Simulation summary

[mBEEF] Sc2BiO (space group P4/nmm) (remark: doubtful: it includes the strain energy of another functional's geometry): formation energy per atom = -1.94 eV/atom
[DFT (LDA)] rhombohedral Al₄CuNi₂ (space group R3m), (11-20) face, 5.5 Å film (remark: doubtful: the k-mesh, or the interpolation on it, may be too coarse): density of states N(E) averaged over approximately E_F ± 0.2 eV = 0.617 states/eV per atom
[BLYP] YVO4 (space group I41/amd): computed width of the largest electronic gap close to E_F = 2.953 eV, computed electronic gap between occupied and empty levels = 2.953 eV; vs lab value: band gap = 3.8 eV
[DFT-PBEsol] orthorhombic FeMn₃Ce₂Ge₄ (space group C222) (remark: doubtful): density of states N(E) averaged over approximately E_F ± 0.4 eV = 2.188 states/eV per atom, spin polarization ratio near the Fermi energy = -10.31 %
[HISS] monoclinic Al₃Ta₂Hf₄C₃ (space group C2/c): density of states N(E) averaged over approximately E_F ± 0.4 eV = 0.253 states/eV per atom
[DFT-PBEsol] orthorhombic Co₆FeMn₅ (space group Cmmm), (010) face, 17.9 Å film: WF = 4.79 eV
[DFT-r2SCAN] orthorhombic Co₂RhNiMg₄Sb₄ (space group I222): net magnetization = 0.26 μB per atom
[PET-OMat-S (machine-learned potential)] Mo2As2P (space group Cm): formation energy per atom = -0.34 eV/atom
[DFT-PBEsol] monoclinic Al₄NiPt₄Ru₃ (space group Cm), Au_Pt defect (next to 3 Al and 5 Ru), 1 in 12: density of states N(E) averaged over approximately E_F ± 0.4 eV = 0.750 states/eV per atom
[DFT-PBEsol] monoclinic Sn₃InAg (space group C2/m): density of states N(E) averaged over approximately E_F ± 0.2 eV = 0.483 states/eV per atom
[DFT-HSE06] tetragonal HgNaPS₄ (space group I-4), (100) face, 6.3 Å film: E_vac − E_CBM = 3.06 eV
[PET-MAD-S 1.6 (machine-learned potential)] monoclinic Al₄Cu₄S₄Te₃Se (space group Pm): formation energy per atom = -0.66 eV/atom
[DFT-PBEsol] orthorhombic W₅MoNb₂ (space group Immm): average volume per atom = 16.0 A^3/atom
[rev-vdW-DF2] orthorhombic Ga₂ZnSr (space group Cmcm), (001) face, 6.7 Å film (remark: doubtful: it includes the strain energy of another functional's geometry): E_surf = 0.71 J m-2
[DFT-PBEsol] Zr₂S₃Se, Cl_S defect (site 1 of 3) in a sheet, 1 in 18 (remark: doubtful): WF = 5.15 eV
[DFT-r2SCAN] tetragonal InZn₄Pt₃La₂ (space group P-4m2), neutral Zn_Pt defect (8-fold site), 30-atom cell: average outward relaxation of the first-neighbor shell around the defect = 0.028 Å, maximum atomic displacement in the host lattice = 0.092 Å